Computed values

According to r2SCAN+rVV10, amorphous Si19.3Ge8.3Al6.9O65.5 (remark: a learned potential made the glass) has a mean Born charge (Al) of 2.61 e, a mean Born charge (Ge) of 3.21 e, a mean Born charge (O) of -1.63 e and a mean Born charge (Si) of 3.19 e.

At the r2SCAN level, the point defect P_O in amorphous GeO2 (mean over sites, Fermi level at the valence band's top, against black P and O2 molecules) (remark: the same calculation in HSE06 failed its lab check; a learned potential made the glass) shows a formation energy (charge +1) of 1.92 eV, a formation energy (charge 0) of 4.36 eV and a formation energy (charge -1) of 7.31 eV.

At the r2SCAN+rVV10 level, amorphous B30.5Al13.1O38.3N18 (remark: a learned potential made the glass) shows a longitudinal speed of sound of 6.88 km/s and a transverse speed of sound of 3.90 km/s.

At the r2SCAN+rVV10 level, amorphous Al29.7Mg11.2Ca7.8O27.2N24.1 (remark: a learned potential made the glass) shows a mean Born charge (Al) of 2.48 e, a mean Born charge (Ca) of 2.37 e, a mean Born charge (Mg) of 1.95 e, a mean Born charge (N) of -2.36 e and a mean Born charge (O) of -2.07 e.

According to r2SCAN+rVV10, amorphous Si19.5La10.6Ti3.5B1.8O64.6 (remark: a learned potential made the glass) has a harmonic heat capacity (100 K) of 0.215 J/(g K), a harmonic heat capacity (150 K) of 0.316 J/(g K), a harmonic heat capacity (200 K) of 0.396 J/(g K), a harmonic heat capacity (250 K) of 0.460 J/(g K), a harmonic heat capacity (300 K) of 0.512 J/(g K) and a harmonic heat capacity (400 K) of 0.589 J/(g K).

According to r2SCAN+rVV10, amorphous Si36.5Zr5O10N48.6 (remark: a learned potential made the glass) has a density of 3.318 g/cm³, a Young's modulus of 204.017 GPa, a mean coordination of the cations of 4.186, a mean bond length of 1.802 Å and a formation energy of -1.414 eV/atom.

According to r2SCAN, Mo7B3 glass (remark: a learned potential made the glass) has a density of 9.00 g/cm³.

At the r2SCAN+rVV10 level, amorphous Mg14.6Al14.2Hf11.8O59.4 (remark: a learned potential made the glass) shows a harmonic heat capacity (500 K) of 0.572 J/(g K) and a harmonic heat capacity (600 K) of 0.595 J/(g K).

At the r2SCAN level, iron-titanium-boron glass (72 at.% Fe, 9 at.% Ti and 19 at.% B) (remark: a learned potential made the glass) shows a harmonic heat capacity (500 K) of 0.504 J/(g K) and a harmonic heat capacity (600 K) of 0.513 J/(g K).

According to r2SCAN, Te on In's site in amorphous InGaZnO4 (mean over sites, Fermi level at the valence band's top, against trigonal Te and tetragonal In) (remark: the same calculation in HSE06 failed its lab check; a learned potential made the glass) has a formation energy (charge +3) of -0.06 eV, a formation energy (charge +2) of 0.71 eV, a formation energy (charge +1) of 0.83 eV and a formation energy (charge 0) of 3.54 eV.

According to r2SCAN+rVV10, amorphous In18.5Ga12.3Sn7.7O61.5 (remark: a learned potential made the glass) has an electronic dielectric constant of 4.18 and a static dielectric constant of 14.9.

At the r2SCAN+rVV10 level, amorphous Ge2Se3 (remark: a learned potential made the glass; this method failed its lab check; its conductivities tend to be low) shows a Allen-Feldman thermal conductivity at 300 K of 0.178 W/(m K) and a thermal diffusivity at 300 K of 0.129 mm²/s.

According to r2SCAN+rVV10, amorphous arsenic-tellurium-selenium (29 at.% As, 18 at.% Te and 53 at.% Se) (remark: a learned potential made the glass; this method failed its lab check; its conductivities tend to be low) has a Allen-Feldman thermal conductivity (600 K) of 0.145 W/(m K).

According to r2SCAN+rVV10, amorphous BCN:H (49 at.% B, 24 at.% C, 10 at.% N and 17 at.% H, density 2.634 g/cm³) (remark: a learned potential made the glass; the glass is under strong stress) has an electronic dielectric constant of 11.5 and a static dielectric constant of 17.7.

At the r2SCAN with HSE06's shift level, amorphous In35.3Ge3.9O60.8 (remark: a learned potential made the glass) shows a refractive index at 633 nm of 2.112.

At the r2SCAN+rVV10 level, amorphous germanium-antimony-selenium (20 at.% Ge, 26 at.% Sb and 54 at.% Se) (remark: a learned potential made the glass; its conductivities tend to be high) shows a Cahill-Pohl minimum thermal conductivity at 300 K of 0.29 W/(m K), a Cahill-Pohl minimum thermal conductivity at high temperature of 0.29 W/(m K), a longitudinal speed of sound of 2.38 km/s and a transverse speed of sound of 1.31 km/s.

According to r2SCAN+rVV10, amorphous SiC0.435N0.739 (density 2.993 g/cm³) (remark: a learned potential made the glass; this method failed its lab check; its conductivities tend to be low) has a Allen-Feldman thermal conductivity at 300 K of 1.50 W/(m K) and a thermal diffusivity at 300 K of 0.706 mm²/s.

According to r2SCAN, amorphous silicon-arsenic-antimony-selenium (25 at.% Si, 7 at.% As, 10 at.% Sb and 58 at.% Se) (remark: a learned potential made the glass) has a static dielectric constant of 7.966.

At the r2SCAN+rVV10 level, amorphous Ge46As18Se36 (remark: a learned potential made the glass) shows a harmonic heat capacity (100 K) of 0.223 J/(g K), a harmonic heat capacity (150 K) of 0.271 J/(g K), a harmonic heat capacity (200 K) of 0.294 J/(g K), a harmonic heat capacity (250 K) of 0.306 J/(g K), a harmonic heat capacity (300 K) of 0.313 J/(g K) and a harmonic heat capacity (400 K) of 0.321 J/(g K).

At the r2SCAN+rVV10 level, amorphous germanium-tellurium-selenium (34 at.% Ge, 23 at.% Te and 43 at.% Se) (remark: a learned potential made the glass; this method failed its lab check; its conductivities tend to be low) shows a Allen-Feldman thermal conductivity at 300 K of 0.139 W/(m K) and a thermal diffusivity at 300 K of 0.110 mm²/s.

According to r2SCAN+rVV10, amorphous Ta15.5Al8.7Hf8.1O67.8 (remark: a learned potential made the glass) has a Cahill-Pohl minimum thermal conductivity at 300 K of 0.87 W/(m K), a Cahill-Pohl minimum thermal conductivity at high temperature of 0.95 W/(m K), a longitudinal speed of sound of 4.48 km/s and a transverse speed of sound of 2.45 km/s.

According to r2SCAN+rVV10, amorphous Sn29Zn29In28Ge14 oxide (remark: a learned potential made the glass) has an electronic dielectric constant of 4.16 and a static dielectric constant of 16.7.

According to r2SCAN+rVV10, amorphous Si20.6Al9.1Y8.4O50.7N11.1 (remark: a learned potential made the glass; this method failed its lab check; its conductivities tend to be low) has a Allen-Feldman thermal conductivity (100 K) of 0.414 W/(m K), a Allen-Feldman thermal conductivity (150 K) of 0.592 W/(m K), a Allen-Feldman thermal conductivity (200 K) of 0.721 W/(m K), a Allen-Feldman thermal conductivity (250 K) of 0.814 W/(m K), a Allen-Feldman thermal conductivity (400 K) of 0.978 W/(m K) and a Allen-Feldman thermal conductivity (500 K) of 1.03 W/(m K).

According to r2SCAN+rVV10, amorphous Si25.6B15.7O27N31.7 (remark: a learned potential made the glass) has a density of 2.467 g/cm³, a Young's modulus of 124.430 GPa, a mean coordination of the cations of 3.587, a mean bond length of 1.613 Å and a formation energy of -1.735 eV/atom.

According to r2SCAN+rVV10, amorphous Al43Na29Si28 oxide (remark: a learned potential made the glass) has a density of 2.53 g/cm³.

According to r2SCAN+rVV10, aluminum niobium hafnium oxide glass (Nb/(Al+Nb+Hf) = 0.29, Hf/(Al+Nb+Hf) = 0.27) (remark: a learned potential made the glass; this method failed its lab check; its conductivities tend to be low) has a Allen-Feldman thermal conductivity (100 K) of 0.386 W/(m K), a Allen-Feldman thermal conductivity (150 K) of 0.563 W/(m K), a Allen-Feldman thermal conductivity (200 K) of 0.700 W/(m K), a Allen-Feldman thermal conductivity (250 K) of 0.803 W/(m K), a Allen-Feldman thermal conductivity (400 K) of 0.979 W/(m K) and a Allen-Feldman thermal conductivity (500 K) of 1.04 W/(m K).

At the r2SCAN+rVV10 level, amorphous La17.4Al15.1Hf6.2O61.2 (remark: a learned potential made the glass) shows an electronic dielectric constant of 3.72 and a static dielectric constant of 17.8.

According to HSE06, interstitial H in amorphous Zr2Al2O7 (mean over sites) (remark: this method failed its lab check; a learned potential made the glass; only 1 of 6 sites gave a value) has an effective correlation energy U (charge 0) of -3.17 eV.

At the r2SCAN+rVV10 level, amorphous Y62Mg38 oxide (remark: a learned potential made the glass) shows a density of 4.513 g/cm³, a Young's modulus of 110.768 GPa, a mean coordination of the cations of 5.488, a mean bond length of 2.191 Å and a formation energy of -3.454 eV/atom.

According to r2SCAN+rVV10, amorphous Sb32Si7Te61 (remark: a learned potential made the glass; its conductivities tend to be high) has a Cahill-Pohl minimum thermal conductivity at 300 K of 0.24 W/(m K), a Cahill-Pohl minimum thermal conductivity at high temperature of 0.24 W/(m K), a longitudinal speed of sound of 2.25 km/s and a transverse speed of sound of 1.22 km/s.

At the r2SCAN level, the point defect H_i in amorphous SiN1.333 (mean over sites) (remark: the same calculation in HSE06 failed its lab check in oxides; a learned potential made the glass) shows a transition level above valence band (+1/0) of 1.99 eV, a transition level above valence band (0/-1) of 1.40 eV and a transition level above valence band (+1/-1) of 1.69 eV.

According to HSE06, the point defect Ta_Hf in amorphous Hf2Si2N2O5 (mean over sites) (remark: this method failed its lab check in oxides; a learned potential made the glass) has an effective correlation energy U (charge 0) of 0.20 eV.